First-principles data

Crystal & Space group & Theory & Result \\
\hline
TlPbO(AsO4) & C2/c & r2SCAN meta-GGA & effective mass m_n* for electrons 7° away from the c axis 1.1 m0; effective electron mass at 7° to the a* axis 2.1 m0; conduction-band effective mass along b 4.1 m0 \\
KTlH2Cl4 & I422 & r2SCAN meta-GGA & m_e* 0.62 m0 \\
Ag5F6 & C2/m & r2SCAN meta-GGA & mean Bader effective charge Q_B of Ag 0.86 e; mean Bader effective charge Q_B of F -0.71 e \\
Ta3NbZn8 & P3m1 & r2SCAN meta-GGA & formation energy -0.17 eV per atom \\
Li2CdSnBr6 & R3 & r²SCAN + SOC & SOC-induced valence-band spin splitting 37 meV; magnitude of the conduction-band spin splitting 7 meV; SOC-induced spin-splitting parameter α (conduction band) 0.17 eV Å \\
Pd4CuInP & P4/mmm & r2SCAN meta-GGA & C11 212 GPa; C12 158 GPa; C13 125 GPa; C33 229 GPa; C44 41.7 GPa; C66 81.6 GPa \\
SrCuNi2F8 & Cmmm & r²SCAN+U & mean Bader effective charge Q_B of Sr 1.72 e; mean Bader effective charge Q_B of Cu 1.46 e; mean Bader effective charge Q_B of Ni 1.50 e; mean Bader effective charge Q_B of F -0.77 e \\
trinickel tetrasulfide (Ni3S4) & C2/m & r2SCAN meta-GGA & product of resistivity and electron mean free path along the least favourable axis 20.0 ×10⁻¹⁶ Ω m²; spin polarization of the current 53 % \\
La4Ni13C4 & Cmmm & r2SCAN meta-GGA & average Bader volume of La 19.3 Å3; average Bader volume of Ni 13.0 Å3; average Bader volume of C 9.7 Å3 \\
Fe4O5 & Cmcm & r²SCAN+U & C44 66.3 GPa; C55 27.5 GPa; C66 79.9 GPa \\
Ni14ZnAl & Amm2 & r2SCAN meta-GGA & electric field gradient V_zz at Zn 2.19 ×10²¹ V/m²; electric field gradient asymmetry η at the zinc nucleus 0.41; magnitude of e²qQ/h at the Zn site 6.47 MHz; Zn NQR frequency ν_NQR (highest line) 1.88 MHz; electric field gradient V_zz at Al 0.97 ×10²¹ V/m²; electric field gradient asymmetry η at the aluminum nucleus 0.18 \\
ScCrV2O6 & P1 & r²SCAN+U & average Bader volume of Sc 8.4 Å3; average Bader volume of Cr 7.9 Å3; average Bader volume of V 8.0 Å3; average Bader volume of O 12.0 Å3 \\
Ta2V3Fe & R-3m & r2SCAN meta-GGA & magnitude of e²qQ/h at the V site 1.66 MHz; V NQR frequency ν_NQR (highest line) 0.350 MHz; electric field gradient V_zz at Fe -1.25 ×10²¹ V/m²; electric field gradient asymmetry η at the iron nucleus 0.00 \\
BeCN2 & Cm & r²SCAN+rVV10 shifted to the HSE06 gap & E_onset (direct absorption, α = 1/μm) 5.39 eV; theoretical absorption edge offset above E_g 1.63 eV; E_onset (direct absorption, α = 10/μm) 5.44 eV; direct absorption coefficient at 589 nm 0.00 per μm; η_max of an ideal 0.5 μm thick solar cell (direct transitions only) 0.0 % \\
NiCr(PO4)2 & P1 & r²SCAN+U shifted to the HSE06 gap & index of refraction at 589 nm along a principal axis tilted 30° from b 1.59; index of refraction at 589 nm along a principal axis tilted 56° from a 1.62; index of refraction at 589 nm along a principal axis tilted 61° from b 1.77 \\
Y3Ge6N11 & P4bm & r2SCAN meta-GGA & m_e* 0.70 m0 \\